- MnSe (manganese(II) selenide) (R3̄m), neutral missing manganese atom (v_Mn) (7-fold site), 24-atom host supercell: HSE06 (remark: not the ground state) net spin magnetic moment per cell 53 μ_B, maximum atom-resolved spin moment 4.521 μ_B
- β-gallium(II) telluride, cobalt-on-tellurium substitution (Co_Te), on 1 of 16 sublattice sites: r2SCAN+rVV10 net spin magnetic moment per cell 1.005 μ_B, maximum atom-resolved spin moment 1.732 μ_B
- WMo₂VSe₈ (P3m1), tantalum-on-molybdenum substitution (Ta_Mo) (site 2 of 2), on 1 of 6 sublattice sites: HSE06 net spin magnetic moment per cell 2.765 μ_B, maximum atom-resolved spin moment 1.256 μ_B
- Mo₂VSnS₈ (P3m1), indium-on-molybdenum substitution (In_Mo) (site 1 of 2), on 1 of 6 sublattice sites: HSE06 (remark: doubtful) net spin magnetic moment per cell 3.759 μ_B
- Li2HgBr4 (I-42m), neutral Hg-on-Li antisite, 35-atom cell: TASK net spin magnetic moment per cell 0.992 μ_B, maximum atom-resolved spin moment 0.392 μ_B
- wolframite-type magnesium molybdate, zinc-on-molybdenum substitution (Zn_Mo), on 1 of 4 sublattice sites: r2SCAN+D3(BJ) net spin magnetic moment per cell 4 μ_B, maximum atom-resolved spin moment 0.892 μ_B
- Ru4Rh5 (I4/mmm), Fe substituting for Rh (next to 8 Rh and 4 Ru), 1 in 15: SOGGA (remark: doubtful: the result may owe much to the strain of another method's geometry) net spin magnetic moment per cell 1.797 μ_B, maximum atom-resolved spin moment 2.543 μ_B
- CdS (cadmium(II) sulfide) (Cm), phosphorus-on-sulfur substitution (P_S) (site 4 of 6), on 1 of 24 sublattice sites: r2SCAN+D4 (remark: doubtful: the moment doesn't fit the electron count, so bands are partly filled on this k-mesh) net spin magnetic moment per cell 0.778 μ_B, maximum atom-resolved spin moment 0.292 μ_B
- LiCrP₂O₇ (lithium chromium pyrophosphate) (P2₁), neutral missing lithium atom (v_Li), 44-atom host supercell: r2SCAN+rVV10 net spin magnetic moment per cell 11 μ_B, maximum atom-resolved spin moment 2.488 μ_B
- BMg<sub>3</sub>N<sub>3</sub> (P4/mmm), substitutional Cu on the B site, site fraction 1/8: r2SCAN+rVV10 net spin magnetic moment per cell 2 μ_B, maximum atom-resolved spin moment 0.218 μ_B
- BaSr2Hf3O9 (P4/mmm), Y substituting for Hf (site 1 of 2), 1 in 6: DD-RSH-CAM (remark: doubtful) net spin magnetic moment per cell 0.500 μ_B, maximum atom-resolved spin moment 0.231 μ_B
- ScSbO₄ (I4₁md), germanium-on-antimony substitution (Ge_Sb), on 1 of 4 sublattice sites: r2SCAN net spin magnetic moment per cell 1 μ_B, maximum atom-resolved spin moment 0.235 μ_B
- LiOsF6 (R-3), Cl substituting for F, 16.7% Cl: PBEsol net spin magnetic moment per cell 3 μ_B, maximum atom-resolved spin moment 1.530 μ_B
- Pd₂OCl₂ (palladium(II) oxychloride) (I4₁/amd), nitrogen-on-oxygen substitution (N_O), x_N = 25%: PBEsol (remark: doubtful) net spin magnetic moment per cell 0.253 μ_B, maximum atom-resolved spin moment 0.029 μ_B
- LiYB₄H₁₆ (P4̄2m), neutral missing boron atom (v_B), 44-atom host supercell: r2SCAN+rVV10 net spin magnetic moment per cell 1 μ_B, maximum atom-resolved spin moment 0.362 μ_B
- MgGd3AlS7 (P63), neutral S interstitial, 24-atom cell: r2SCAN net spin magnetic moment per cell 42 μ_B, maximum atom-resolved spin moment 7.006 μ_B
- delafossite CuInO2 (R-3m), Si substituting for O, 1 in 26: r2SCAN net spin magnetic moment per cell 2 μ_B, maximum atom-resolved spin moment 0.291 μ_B
- LuH3 (P-3c1), neutral H vacancy (next to 6 H and 3 Lu), 24-atom cell: PBEsol (remark: doubtful) net spin magnetic moment per cell 0.969 μ_B
- Ti3Si5C8 (Pm), N substituting for C (site 3 of 8), 1 in 16: r2SCAN+rVV10 net spin magnetic moment per cell 1 μ_B, maximum atom-resolved spin moment 0.109 μ_B
- CaWO4 (I41/a), Bi substituting for Ca, 1 in 8: LDA net spin magnetic moment per cell 1.003 μ_B, maximum atom-resolved spin moment 0.228 μ_B
- Na2TlInS4 (P2/m), Hg substituting for Tl, 1 in 4: PBEsol net spin magnetic moment per cell 0.998 μ_B, maximum atom-resolved spin moment 0.143 μ_B
- NiRe2O8 (P-3m1), neutral O vacancy (1-fold site), 33-atom cell: rVV10 net spin magnetic moment per cell 6 μ_B, maximum atom-resolved spin moment 1.605 μ_B
- Mg₃InAlO₆ (R3m), neutral missing magnesium atom (v_Mg) (site 3 of 3), 33-atom host supercell: WC net spin magnetic moment per cell 2 μ_B, maximum atom-resolved spin moment 0.458 μ_B
- YVO4 (I41/amd), As substituting for O, 1 in 24: r2SCAN net spin magnetic moment per cell 1.003 μ_B, maximum atom-resolved spin moment 0.362 μ_B